amorphous indium-gallium oxide (3:1 In:Ga), O atom (bonded to 2 In and 2 Ga at 1.87 to 2.35 Å), defect-free, melt-quenched sample 6 by r²SCAN with semicore states (remark: such values missed their lab check; a learned potential made the glass) => quadrupole coupling C_Q of ¹⁷O 3.29 MHz
F on O's site in amorphous InGaZnO4 of low density (5.24 g/cm³), at an O site originally bonded to Ga at 1.84 Å, Ga at 1.84 Å, Zn at 2.04 Å by r2SCAN (remark: a learned potential made the glass; not checked against measurements; one site in one model) => Fermi level, counted upwards from the conduction band minimum, at which the ion takes two electrons and parts into a neutral O vacancy and a distant ion (charge +1) 0.37 eV
H absorbed interstitially just under the Si-terminated ZrSi₂(021) surface, axes c < a < b, 1.6 H atoms/nm², most stable site within 2.58 Å below the surface by rev-vdW-DF2 => vibrational frequency of H in the fixed host (lowest of three modes) 496 cm⁻¹, vibrational frequency of H in the fixed host (middle of three modes) 1158 cm⁻¹, vibrational frequency of H in the fixed host (highest of three modes) 1246 cm⁻¹
solid Er(C2H12B2N)3(thf) (C2H12B2N has SMILES [BH3-][N+]([BH3-])(C)C), molecular crystal, space group Pca21, 8 formula units per primitive cell, an ordered model of a disordered crystal by r²SCAN-D4//rev-vdW-DF2 (remark: the same calculation in rev-vdW-DF2 missed its lab check on differences between like compounds) => static sublimation energy (no vibrations) 115.5 kJ/mol, sublimation enthalpy at 298 K (estimated as the static energy minus 2RT) 110.6 kJ/mol, D4 dispersion part of the static sublimation energy 78.3 kJ/mol